Simulation summary

Formula & Symmetry & System & Method & N(E) within ~0.4 eV of E$_F$ [states/eV per atom] \\
\hline
rhombohedral Ti$_8$C$_5$ & R$\bar{3}$m & under 12 GPa pressure & PBEsol & 0.479 \\